Computed values

Calculations on RbNa2CuO2 [I4/mmm] with DFT (PBEsol) yield a volume of 16.8 Å³/atom.
With AM05+SOC, we obtain for CaLaIrCu [Amm2, orthorhombic] a density of states within about 0.2 eV of the Fermi level of 0.594 states/eV per atom and a mean Fermi velocity of 3.721 10⁵ m/s.
Calculations on AlBAs2 [P-4m2, tetragonal] with DFT-LDA (remark: doubtful) yield a mean electron mass of 0.42 m_e.
Calculations on MgPt2Al [P4/mmm] with DFT (PBEsol) yield a volume of 14.7 Å³/atom.